First-principles data

Task: estimate the HSE06 on r2SCAN geometries result for an H atom (neighbours Ga at 1.70 Å (which has 5 O), In at 1.88 Å (4 O); nearest O at 2.31 and 2.37 Å) at an O vacancy with one H 2.9 Å away (charge 0; as H on metal; the missing O was bonded to 3 In and 1 Ga; the metals nearest to the vacant site are In at 1.8 Å, In at 2.2 Å, Ga at 2.2 Å, In at 3.4 Å and In at 3.6 Å) in amorphous InGaZnO4 (a-InGaZnO4) (remark: not checked against measurements; a learned potential made the glass; it may ionize in a larger cell; this form is never the stable one in HSE06).
Answer: A_iso(¹H) 138 MHz, ¹H HFCC (smallest-magnitude principal component) 134 MHz, principal value of A(¹H) with the second-largest magnitude 137 MHz and ¹H hyperfine interaction along the principal axis of strongest coupling 142 MHz